Computed values

formula & space group & system & theory & remark & result & experiment \\
\hline
trigonal indium yttrium scandium nitride (In$_4$YSc$_3$N$_8$) & #156 & - & r2SCAN meta-GGA & - & ΔH$_f$ -1.00 eV/atom & - \\
orthorhombic CsGeI$_2$Br & #47 & -1% uniaxial strain along [100] & DFT (PBE) & - & calculated smallest valence-to-conduction band gap at the same k-point 1.869 eV & - \\
tetragonal lithium calcium indium oxide (LiCa$_2$InO$_4$) & #123 & - & MACE-MPA-0 (machine-learned potential) & - & lowest ω$_{opt}$(Γ) (< 0 if imaginary) -187.2 cm⁻¹ & - \\
orthorhombic intermetallic Y$_2$Ni$_8$GaAl & #65 & - & DFT (PBEsol) & - & maximum first-shell Al–neighbour separation r$_{max}$ 2.433 Å & - \\
triclinic lithium manganese oxide (LiMnO$_2$) & #2 & -3% biaxial strain in the (001) plane & MACE-MPA-0+D3(BJ) (machine-learned potential) & - & E$_{strain}$ 19.97 meV atom⁻¹; half-trace of the in-plane stress tensor (compression negative) -11.58 GPa & - \\
rhombohedral Cd$_2$TiGeO$_6$ & #146 & on the lattice of Mg2TiGeO6 & DFT (PBE) & - & static relative permittivity 12.9 & - \\
MgCd2PAs & P3m1 & +3.6% uniaxial strain along [11-20], other dimensions held & DFT (PBEsol) & without LO-TO splitting & top zone-centre optical mode 211 cm⁻¹ & - \\
Na & Im-3m & - & DFT-LDA & - & near-Fermi-level density of states (DOS, window half-width ≈ 0.2 eV) 0.443 states/eV per atom; mean Fermi speed 10.98 10⁵ m/s & - \\
rhombohedral intermetallic Ni$_3$Cu$_3$Sn$_2$ & #166 & at 10 GPa & r2SCAN meta-GGA & - & near-Fermi-level density of states (DOS, window half-width ≈ 0.2 eV) 0.411 states/eV per atom & - \\
tetragonal lead hafnium zirconium oxide (Pb$_2$HfZrO$_6$) & #87 & - & MACE-MPA-0 (machine-learned potential) & - & mean atomic volume 14.4 Å³ per atom & - \\
wurtzite CdSe & - & at 2 GPa & DFT-LDA & - & CBM effective mass 0.05 mₑ & CdSe (wurtzite, P63mc) at ambient pressure: electron mass = 0.13 m_e (300 K) \\
orthorhombic barium calcium cadmium silicide (BaCaCd$_2$Si$_2$) & #25 & - & DFT (PBE) & - & calculated band gap E$_g$ 0.00 eV & - \\
cubic HfO$_2$ & #225 & - & DFT (PBEsol) & - & ΔH$_f$ -3.51 eV/atom & HfO2 (phase not stated): formation enthalpy = -1120 kJ/mol (298 K) \\
tetragonal tin cadmium oxide (SnCdO$_2$) & #99 & at 6 GPa & PBE+D3(BJ) & - & relative volume change -12.91 % & - \\
orthorhombic Ni$_3$SnTeO$_8$ & #43 & - & r2SCAN meta-GGA & - & largest local magnetic moment (spin contribution) 1.670 μ_B & - \\
Nb3CN2 & P-3m1 & -1.2% biaxial strain in the (0001) plane & DFT (PBEsol) & - & near-Fermi-level density of states (DOS, window half-width ≈ 0.2 eV) 0.435 states/eV per atom; E$_{strain}$ 4.726 meV atom⁻¹; half-trace of the in-plane stress tensor (compression negative) -5.773 GPa & - \\
Pd2IrNiGe2 & P-6m2 & - & PET-OMat-S (machine-learned potential) & - & lowest ω$_{opt}$(Γ) (< 0 if imaginary) -83.49 cm⁻¹ & - \\
rhombohedral ordered Sn$_{0.125}$Ge$_{0.125}$Si$_{0.75}$ & #160 & - & PET-OMAD-S (machine-learned potential) & - & lowest ω$_{opt}$(Γ) (< 0 if imaginary) 76.48 cm⁻¹ & - \\
tetragonal ordered CdSe$_{0.5}$Te$_{0.5}$ & #123 & at 1.5 GPa & r2SCAN meta-GGA & - & near-Fermi-level density of states (DOS, window half-width ≈ 0.2 eV) 0.269 states/eV per atom; mean Fermi speed 4.244 10⁵ m/s & - \\
trigonal indium gallium aluminum phosphide (InGaAlP$_3$) & #156 & started as P3m1 (form 1) & SevenNet-0 (machine-learned potential) & - & mean atomic volume 22.6 Å³ per atom & - \\
InGaAl2N4 & Pm & +2.4% biaxial strain in the (010) plane & DFT (PBEsol) & - & maximum first-shell N–neighbour separation r$_{max}$ 2.186 Å; ε$_⊥$ (normal to the (010) plane) -1.454 % & - \\
tetragonal intermetallic Fe$_5$Co$_4$Ni & #123 & +1% biaxial strain in the (001) plane & RPBE & - & near-Fermi-level density of states (DOS, window half-width ≈ 0.2 eV) 0.835 states/eV per atom; spin polarisation near the Fermi level -67.71 %; largest local magnetic moment (spin contribution) 2.808 μ_B & - \\
LiBiCl6 & R-3 & +2% uniaxial strain along [0001], other dimensions held & DFT (PBEsol) & without LO-TO splitting & top zone-centre optical mode 265 cm⁻¹ & - \\
cubic lead hafnium titanium oxide (Pb$_2$HfTiO$_6$) & #225 & +1% biaxial strain in the (001) plane & r2SCAN meta-GGA & - & D$_{calc}$ 9.249 g cm⁻³; mean nearest-neighbour (NN) spacing 2.154 Å; minimum first-shell distance around Ti 1.946 Å; maximum first-shell Ti–neighbour separation r$_{max}$ 1.987 Å; ε$_⊥$ (normal to the (001) plane) -0.664 % & - \\